Simulation summary

We ran optB88-vdW//rev-vdW-DF2 on CCHC(O)CHC/Ru(0001) (remark: the same calculation in rev-vdW-DF2 missed its lab check) and found that its formation energy (against CH4(g), H2O(g) and H2(g)) is 4.92 eV. When one excess H2O in molecular or dissociated (2 OH) form in a-InGaZnO4 generated by melt quenching at 270 K/ps (at a site beside a void where it rests at charge 0 as two hydroxyls, with O bonded to Zn at 2.12 Å, In at 2.20 Å, In at 2.26 Å, and O bonded to Zn at 1.92 Å, In at 2.10 Å, Fermi level at the conduction band minimum, against water vapour) is calculated with HSE06 (relaxed in HSE06) (remark: a learned potential made the glass; not checked against measurements, and a related check on crystals missed; without dispersion; one site in one model; the glass itself moved as HSE06 relaxed it), the formation energy (charge 0) is -1.44 eV.